First-principles data

When Fe7Pd2 [P-31m] is calculated with PBEsol, the density of states N(E) averaged over approximately EF ± 0.2 eV is 0.986 states/eV per atom, the spin polarization around the Fermi energy is -66.23 % and the maximum local spin moment is 2.706 μB.
When CuIr2Y2 [Immm] (-4.5% uniaxial strain along [010]) is calculated with HSE06, the density of states N(E) averaged over approximately EF ± 0.2 eV is 0.457 states/eV per atom, the E(ε) − E(0) is 13.75 meV per atom and the σ (uniaxial, tension positive) is -4.949 GPa.
We ran HSE06 on Ga2PbSnSr3 [Imm2] and found that its density of states N(E) averaged over approximately EF ± 0.2 eV is 0.254 states/eV per atom, its arithmetic mean of the Voigt and Reuss shear moduli is 26.53 GPa, its modulus of elasticity (Hill average) is 64.07 GPa, its Poisson's ratio (Voigt–Reuss–Hill average) is 0.207, its polycrystalline longitudinal sound velocity is 3.629 km/s and its aggregate shear-wave velocity VS is 2.205 km/s.
We ran HSE06 on CaPt2Y [P4/mmm] (+1.5% uniaxial strain along [001], other dimensions held) and found that its density of states N(E) averaged over approximately EF ± 0.2 eV is 0.426 states/eV per atom, its E(ε) − E(0) is 1.561 meV per atom and its σ (uniaxial, tension positive) is 1.844 GPa.